Calculations on ScTiPd2 [P4/mmm, #123] with vdW-DF3-opt2 yield an electronic DOS in a window of about ±0.4 eV centered on the Fermi energy of 1.158 states/eV per atom.

With r²SCAN+SOC, we obtain for Ta2Ir2Au [P4/mbm, #127] an electronic DOS in a window of about ±0.4 eV centered on the Fermi energy of 0.550 states/eV per atom.

With PBEsol, we obtain for Mo at the Ta position in Ti3Ta2C4 [C2/m, #12] (substituted fraction x = 1/6) an electronic DOS in a window of about ±0.4 eV centered on the Fermi energy of 0.337 states/eV per atom.

Calculations on Fe2Co2Al7 [C2/m, #12] with HSE06 yield an electronic DOS in a window of about ±0.4 eV centered on the Fermi energy of 0.160 states/eV per atom, an electron spin polarization in an energy window around EF of 14.17 % and a largest atomic spin magnetic moment of 2.443 μB.

Calculations on Ti4AgCu3Al4 [Amm2, #38] with HSE06 yield an electronic DOS in a window of about ±0.4 eV centered on the Fermi energy of 0.362 states/eV per atom, an electron spin polarization in an energy window around EF of 1.40 % and a largest atomic spin magnetic moment of 1.298 μB.

Calculations on a neutral Ta-on-Mo antisite (site 2 of 2) in VMo2TaS8 [P3m1, #156] (36 atoms/cell) with r2SCAN (remark: doubtful) yield an electronic DOS in a window of about ±0.4 eV centered on the Fermi energy of 0.320 states/eV per atom, an electron spin polarization in an energy window around EF of -9.98 % and a net spin magnetic moment per cell of 3.045 μB.

Calculations on O at the N position (next to 3 Ta and 3 W) in TaW3N4 [P-6m2, #187] (substituted fraction x = 1/16) with PBEsol yield an electronic DOS in a window of about ±0.4 eV centered on the Fermi energy of 0.445 states/eV per atom.

Calculations on CsCl-type CaPd with r²SCAN+rVV10 yield an electronic DOS in a window of about ±0.4 eV centered on the Fermi energy of 0.343 states/eV per atom.

Calculations on Zr2Ta2WC5 [C2/m, #12] with HSE12s yield an electronic DOS in a window of about ±0.4 eV centered on the Fermi energy of 0.227 states/eV per atom.

Calculations on Si at the Bi position in FeBi2O6 [P42/mnm, #136] (substituted fraction x = 1/8) with AM05 yield an electronic DOS in a window of about ±0.4 eV centered on the Fermi energy of 0.294 states/eV per atom, an electron spin polarization in an energy window around EF of 11.70 %, a net spin magnetic moment per cell of 15.33 μB and a largest atomic spin magnetic moment of 3.744 μB.

With optPBE-vdW, we obtain for Ti2GaN [P63/mmc, #194] an electronic DOS in a window of about ±0.4 eV centered on the Fermi energy of 0.463 states/eV per atom.

With rev-vdW-DF2, we obtain for Ta5GaB2 [Fmmm, #69] an electronic DOS in a window of about ±0.4 eV centered on the Fermi energy of 0.468 states/eV per atom.